When the Si-F complex formed by replacing two Cu atoms with one Si and one F in copper [Fm-3m] (108-site supercell, 3.97 Å apart, on lattice sites 3.57 Å apart, sharing no host neighbours) is calculated with r²SCAN, the relaxation volume change ΔV_rel on pairing is -0.2 Å3, the largest displacement among the host lattice atoms is 0.07 Å, the Bader charge on Si is 0.09 e, the nearest Si–Cu separation is 2.49 Å, the Si off-site displacement is 0.04 Å and the Bader charge on F is -0.75 e.